a-InGaZnO (In:Ga:Zn = 1:4:1), O atom (bonded to 1 In and 2 Ga at 1.83 to 2.08 Å), quenched, defect-free, sample ID 7 by r2SCAN (remark: such values missed their lab check; a learned potential made the glass) → ¹⁷O NMR quadrupolar coupling parameter C_Q 5.08 MHz, asymmetry parameter η of the electric field gradient tensor 0.65
am-Ga₂O₃, O atom (bonded to 3 Ga; 3.69 Å from the defect) (the higher in coupling of 2 such) at interstitial H (charge -1; as H on metal; nearest metals Ga at 1.5 Å, Ga at 2.6 Å, Ga at 3.4 Å, Ga at 3.4 Å and Ga at 3.5 Å) by r2SCAN (remark: such values missed their lab check; a learned potential made the glass; usually not the lowest form at this charge) → ¹⁷O NMR quadrupolar coupling parameter C_Q 6.37 MHz, asymmetry parameter η of the electric field gradient tensor 0.48
amorphous Ga-Zn oxide (Ga:Zn = 5:1), O atom (of a hydroxyl; neighbours Ga at 1.89 Å (which has 4 O), Ga at 1.89 Å (3 O); H at 0.973 Å; 0.97 Å from the defect) at an O vacancy holding two H (charge +2; as one H on metal and a hydroxyl; the missing O was bonded to 3 Ga; nearest metals Ga at 1.8 Å, Ga at 2.0 Å, Ga at 2.2 Å, Ga at 3.1 Å and Zn at 3.6 Å) by r2SCAN (remark: such values missed their lab check; a learned potential made the glass) → ¹⁷O NMR quadrupolar coupling parameter C_Q 8.14 MHz, asymmetry parameter η of the electric field gradient tensor 0.53
a-GaZnO (Ga:Zn = 1:1), O atom (bonded to 3 Ga; 3.60 Å from the defect) at interstitial H (charge +1; as a hydroxyl; nearest metals Zn at 2.3 Å, Ga at 2.6 Å, Ga at 2.6 Å, Zn at 2.6 Å and Zn at 2.7 Å) by LAK on r2SCAN geometries (remark: such values missed their lab check; a learned potential made the glass) → ¹⁷O NMR quadrupolar coupling parameter C_Q 5.83 MHz
a-InGaO (In:Ga = 2:1), O atom (bonded to 1 In and 2 Ga; 3.13 Å from the defect) at interstitial H (charge -1; as H on metal; nearest metals In at 1.9 Å, In at 2.3 Å, Ga at 3.0 Å, Ga at 3.1 Å and In at 3.2 Å) by LAK on r2SCAN geometries (remark: such values missed their lab check; a learned potential made the glass; usually not the lowest form at this charge) → ¹⁷O NMR quadrupolar coupling parameter C_Q 4.81 MHz
a-InGaO (In:Ga = 1:5), O atom (bonded to 1 In and 2 Ga; 2.39 Å from the defect) at an O vacancy (charge 0; the missing O was bonded to 1 In and 2 Ga; nearest metals Ga at 1.5 Å, In at 1.8 Å, Ga at 2.3 Å, Ga at 3.2 Å and Ga at 3.4 Å) by LAK on r2SCAN geometries (remark: such values missed their lab check; a learned potential made the glass) → ¹⁷O NMR quadrupolar coupling parameter C_Q 5.16 MHz
a-GaZnO (Ga:Zn = 1:5), O atom (bonded to 1 Ga and 2 Zn; to 1 Ga and 3 Zn without the defect; 2.64 Å from the defect) at an O vacancy (charge +2; the missing O was bonded to 1 Ga and 3 Zn; nearest metals Ga at 2.0 Å, Zn at 2.1 Å, Zn at 2.6 Å, Zn at 2.7 Å and Ga at 3.2 Å) by LAK on r2SCAN geometries (remark: such values missed their lab check; a learned potential made the glass) → ¹⁷O NMR quadrupolar coupling parameter C_Q 4.98 MHz
a-InZnO (In:Zn = 1:2), O atom (bonded to 4 Zn; 3.35 Å from the defect) at an O vacancy (charge 0; the missing O was bonded to 1 In and 2 Zn; nearest metals Zn at 1.6 Å, Zn at 1.6 Å, In at 1.9 Å, Zn at 3.3 Å and Zn at 3.4 Å) by LAK on r2SCAN geometries (remark: such values missed their lab check; a learned potential made the glass) → ¹⁷O NMR quadrupolar coupling parameter C_Q 4.01 MHz
a-InGaO (In:Ga = 1:2), O atom (bonded to 3 In and 1 Ga at 1.93 to 2.33 Å), quenched, defect-free, sample ID 8 by HSE06 on r2SCAN geometries (remark: such values missed their lab check; a learned potential made the glass) → ¹⁷O NMR quadrupolar coupling parameter C_Q 2.49 MHz
a-InGaZnO (In:Ga:Zn = 3:2:1), O atom (bonded to 3 In and 1 Ga; 2.95 Å from the defect) at an O vacancy holding two H (charge 0; as two H on metals; the missing O was bonded to 3 In and 1 Ga; nearest metals In at 2.1 Å, Ga at 2.2 Å, In at 2.4 Å, In at 2.4 Å and Ga at 3.7 Å) by r2SCAN (remark: such values missed their lab check; a learned potential made the glass) → ¹⁷O NMR quadrupolar coupling parameter C_Q 4.81 MHz, asymmetry parameter η of the electric field gradient tensor 0.43
amorphous In-Ga oxide (In:Ga = 3:1), O atom (bonded to 2 In and 2 Ga; 3.25 Å from the defect) at an O vacancy holding two H (charge +2; as one H on metal and a hydroxyl; the missing O was bonded to 3 In and 1 Ga; nearest metals In at 2.1 Å, Ga at 2.2 Å, In at 2.2 Å, In at 2.5 Å and In at 3.4 Å) by r2SCAN (remark: such values missed their lab check; a learned potential made the glass) → ¹⁷O NMR quadrupolar coupling parameter C_Q 0.93 MHz, asymmetry parameter η of the electric field gradient tensor 0.72
a-InGaZnO (In:Ga:Zn = 2:1:3), O atom (bonded to 1 In and 2 Zn; 3.63 Å from the defect) at an O vacancy holding one H (charge +1; as H on metal; the missing O was bonded to 4 In; nearest metals In at 2.1 Å, In at 2.2 Å, In at 2.4 Å, In at 2.7 Å and Zn at 3.0 Å) by LAK on r2SCAN geometries (remark: such values missed their lab check; a learned potential made the glass) → ¹⁷O NMR quadrupolar coupling parameter C_Q 5.09 MHz
a-InGaZnO (In:Ga:Zn = 1:3:2), O atom (bonded to 1 In and 2 Ga; 3.78 Å from the defect) at interstitial H (charge -1; as a hydroxyl; nearest metals Zn at 2.3 Å, Zn at 2.4 Å, Ga at 2.6 Å, In at 2.6 Å and In at 3.0 Å) by HSE06 on r2SCAN geometries (remark: such values missed their lab check; a learned potential made the glass; metals trap two of the electrons, and in HSE06 such forms are almost never as stable as charge +1) → ¹⁷O NMR quadrupolar coupling parameter C_Q 5.29 MHz
amorphous In-Ga-Zn oxide (In:Ga:Zn = 10:1:1), O atom (neighbours In at 2.05 Å (which has 4 O), In at 2.11 Å (5 O), In at 2.23 Å (5 O); 2.37 Å from the defect) at an O vacancy holding one H (charge -1; as H on metal; the missing O was bonded to 4 In; nearest metals In at 1.7 Å, In at 1.9 Å, In at 2.6 Å, In at 2.6 Å and In at 4.0 Å) by LAK on r2SCAN geometries (remark: such values missed their lab check; a learned potential made the glass; it may ionize in a larger cell; metals trap two of the electrons, and in HSE06 such forms are almost never as stable as charge +1) → ¹⁷O NMR quadrupolar coupling parameter C_Q 5.50 MHz, asymmetry parameter η of the electric field gradient tensor 0.67
amorphous In-Zn oxide (In:Zn = 1:5), O atom (bonded to 3 In and 1 Zn; 3.88 Å from the defect) at interstitial H (charge -1; as a hydroxyl; nearest metals Zn at 2.5 Å, Zn at 2.5 Å, Zn at 2.6 Å, Zn at 2.7 Å and In at 2.9 Å) by r2SCAN (remark: such values missed their lab check; a learned potential made the glass; it may ionize in a larger cell; metals trap two of the electrons, and in HSE06 such forms are almost never as stable as charge +1; includes a lasting rearrangement of the glass; the sign means little, as η is near 1) → ¹⁷O NMR quadrupolar coupling parameter C_Q 2.53 MHz, asymmetry parameter η of the electric field gradient tensor 0.95
a-GaZnO (Ga:Zn = 2:1), O atom (bonded to 2 Ga and 1 Zn at 1.84 to 1.98 Å), quenched, defect-free, sample ID 4 by r2SCAN (remark: such values missed their lab check; a learned potential made the glass) → ¹⁷O NMR quadrupolar coupling parameter C_Q -2.04 MHz, asymmetry parameter η of the electric field gradient tensor 0.85
a-InZnO (In:Zn = 1:1), O atom (bonded to 4 In and 1 Zn; to 3 In and 1 Zn without the defect; 3.89 Å from the defect) at an O vacancy with one H 2.2 Å away (charge -1; as H on metal; the missing O was bonded to 2 In and 1 Zn; the metals nearest to the vacant site are In at 1.6 Å, In at 1.8 Å, Zn at 2.3 Å, In at 3.2 Å and In at 3.3 Å) by LAK on r2SCAN geometries (remark: such values missed their lab check; a learned potential made the glass; the structure isn't a minimum in HSE06; it may ionize in a larger cell; metals trap two of the electrons, and in HSE06 such forms are almost never as stable as charge +1; the sign means little, as η is near 1) → ¹⁷O NMR quadrupolar coupling parameter C_Q -1.41 MHz
amorphous In-Ga oxide (In:Ga = 1:1), O atom (bonded to 2 In and 1 Ga; 3.93 Å from the defect) at an O vacancy (charge +2; the missing O was bonded to 1 In and 2 Ga; nearest metals Ga at 1.8 Å, Ga at 2.3 Å, In at 2.5 Å, In at 3.1 Å and In at 3.4 Å) by r2SCAN (remark: such values missed their lab check; a learned potential made the glass) → ¹⁷O NMR quadrupolar coupling parameter C_Q 5.57 MHz, asymmetry parameter η of the electric field gradient tensor 0.24
amorphous In-Ga-Zn oxide (In:Ga:Zn = 2:3:1), O atom (bonded to 2 In, 1 Ga and 1 Zn; 2.49 Å from the defect) at interstitial H (charge -1; as H on metal; nearest metals Ga at 1.9 Å, Ga at 2.0 Å, In at 2.0 Å, Zn at 2.6 Å and In at 3.3 Å) by r2SCAN (remark: such values missed their lab check; a learned potential made the glass; usually not the lowest form at this charge; the sign means little, as η is near 1) → ¹⁷O NMR quadrupolar coupling parameter C_Q -2.23 MHz, asymmetry parameter η of the electric field gradient tensor 0.99
amorphous In-Zn oxide (In:Zn = 2:1), O atom (bonded to 3 In and 1 Zn at 2.13 to 2.30 Å), defect-free, quenched sample 3 by HSE06 on r2SCAN geometries (remark: such values missed their lab check; a learned potential made the glass) → ¹⁷O NMR quadrupolar coupling parameter C_Q 2.84 MHz
amorphous In-Ga-Zn oxide (In:Ga:Zn = 1:3:6), O atom (bonded to 1 Ga and 3 Zn; 3.81 Å from the defect) at an O vacancy with one H 3.6 Å away (charge -1; as H on metal; the missing O was bonded to 4 Zn; the metals nearest to the vacant site are Zn at 1.6 Å, In at 1.6 Å, Zn at 1.9 Å, Zn at 3.3 Å and Zn at 3.5 Å) by HSE06 on r2SCAN geometries (remark: such values missed their lab check; a learned potential made the glass; metals trap two of the electrons, and in HSE06 such forms are almost never as stable as charge +1) → ¹⁷O NMR quadrupolar coupling parameter C_Q 3.24 MHz
a-InGaZnO₄ at a low density of 5.24 g/cm³, O atom (bonded to 1 In and 2 Ga; to 2 In and 2 Ga without the defect; 1.68 Å from the defect) at an O vacancy (charge +2; the missing O was bonded to 1 In and 2 Ga; nearest metals Ga at 2.0 Å, In at 2.6 Å, Zn at 2.8 Å, Ga at 2.8 Å and Ga at 3.2 Å) by r2SCAN (remark: such values missed their lab check; a learned potential made the glass; includes a lasting rearrangement of the glass) → ¹⁷O NMR quadrupolar coupling parameter C_Q 5.48 MHz, asymmetry parameter η of the electric field gradient tensor 0.49
a-InGaZnO (In:Ga:Zn = 4:1:1), O atom (bonded to 3 In and 1 Ga; 2.27 Å from the defect) at an O vacancy (charge +2; the missing O was bonded to 2 In and 1 Ga; nearest metals In at 2.0 Å, Ga at 2.1 Å, In at 2.7 Å, Zn at 3.1 Å and Ga at 3.1 Å) by r2SCAN (remark: such values missed their lab check; a learned potential made the glass) → ¹⁷O NMR quadrupolar coupling parameter C_Q 2.84 MHz, asymmetry parameter η of the electric field gradient tensor 0.65